amorphous InGaZnO4 of low density (5.24 g/cm³), O atom (bonded to 3 In and 1 Ga; to 2 In and 1 Ga without the defect; 2.65 Å from the defect) at interstitial H (charge -1; as H on metal; nearest metals Ga at 1.6 Å, In at 2.7 Å, Ga at 2.7 Å, Ga at 2.9 Å and Zn at 2.9 Å) by DFT (r2SCAN) (remark: not checked against measurements; a learned potential made the glass; usually not the lowest form at this charge; without the cell's charged background, about 0.2 eV higher per unit of positive charge; with the core hole its sign may differ) → initial-state ΔBE(O 1s) vs. the O mean in the defect-free film -0.20 eV, initial-state O 1s core-level binding energy shift relative to the same atom in the defect-free structure -0.27 eV